Calculated properties

crystal; space group; case; theory; remark; formation energy from the elements [eV atom⁻¹]
VNi2Pb; Fm-3m; -; PET-OMat-S (machine-learned potential); -; 0.22
SnSi5Ge6; No. 5; -; DFT-PBEsol; -; 0.04
RbYV2O6; P4/mmm; -; DFT-PBEsol; doubtful: it includes the strain energy of another functional's geometry; -2.64
SbSn2; No. 3; -; PBE+D3; -; 0.07
Nb4CP3; P3m1; -; DFT (r2SCAN); -; -0.76
ReMoS4; -; 2D sheet; PET-OMat-S (machine-learned potential); -; -0.65
TaScY2O7; No. 65; -; MACE-MPA-0 (machine-learned potential); -; -3.39
Hf2PbCaO6; No. 123; -; DFT (LDA); -; -3.28